First-principles data

Calculations on Cd$_{17}$Ge$_{2}$Te$_{17}$ [Pmm2, no. 25] (gap: HSE06, wavelength: 589, thickness: 500) with r2SCAN with spin-orbit coupling, by independent particles and with the shift to HSE06's gap (remark: rough) yield an α at 589 nm with spin–orbit interaction of 6.94 per μm.